Calculated properties

1. a rearranged form of bare monoclinic HfO2(001), after replacing 0.9 O per nm² by 2 Cl each, 1.05 nm² cell: r2SCAN+rVV10 average Bader charge on added Cl atoms coordinated to 2 Hf -0.72 e, mean bonded Cl-Hf interatomic distance, added Cl attached to 2 Hf 2.627 Å